DFT results

Ge(111), with one Cl on each top Ge atom, etch step (*Ge)3GeCl + H2O(g) → (*Ge)3Ge(OH) + HCl(g) (H2O replacing Cl), 1.25 nm² cell; HSE06-D3(BJ)//r2SCAN+rVV10 (remark: its k-points omit Γ, so the gap may be too wide); bottom of the slab's unoccupied states relative to vacuum at the end of the step, with any evolved gas removed -4.74 eV
OH-terminated α-quartz SiO$_2$(0001) (geminal silanols, 9.7 OH/nm²), etch step (*O)SiF3 + MeOH(g) → *OH + SiF3(OCH3)(g) (MeOH breaking the last Si-O back bond; once the site has reacted with 1 HF), 1.44 nm² cell; HSE06-D3(BJ)//r2SCAN+rVV10; bottom of the slab's unoccupied states relative to vacuum at the end of the step, with any evolved gas removed -1.23 eV
bare MgO(100), etch step *Mg + *OH + HCl(g) → *Mg-Cl + H2O(g) (HCl turning OH into H2O; once the site has reacted with 1 HCl), 1.41 nm² cell; HSE06-D3(BJ)//r2SCAN+rVV10; bottom of the slab's unoccupied states relative to vacuum at the end of the step, with any evolved gas removed -2.50 eV
β-Si$_3$N$_4$(0001) (NH$_2$: 6.0 nm⁻², NH: 6.0 nm⁻²), etch step (*N)2(*NH)Si(SH) + HF(g) → (*N)2(*NH)SiF + H2S(g) (HF replacing SH), 1.50 nm² cell; HSE06-D3(BJ)//r2SCAN+rVV10; bottom of the slab's unoccupied states relative to vacuum at the end of the step, with any evolved gas removed -0.74 eV